ωB97M-V/SMD//B3LYP-D4 run on the aqueous oxidation of the Ge-H bond of Ge(SiH3)3-H (a cluster model of SiGe) by H2O2 with F⁻, 3 further explicit waters, etchant at 1 mol/L, its parts already together, one-step oxidation (remark: this method missed its lab check; probably too high, as this functional overestimates saddles with a long O-O bond) finished: electronic energy of the transition state relative to the separated reactants (Ge-O forms, H-O forms, Ge-H breaks, O-O breaks and H transfer) = 120.2 kJ/mol